First-principles data

| Formula | Symmetry | Case | Method | Atomic volume [Å³/atom] |
|---|---|---|---|---|
| monoclinic LiC2S2 | C2/m | - | BLYP+D3 | 18.3 |
| tetragonal ZnIr2Fe | P4/mmm | +3% isotropic strain within the (001) plane | DFT (PBEsol) | 13.3 |